r2SCAN gives G-phase MnAl₁₂ a shear modulus of 65 GPa and a tensile modulus of 154 GPa.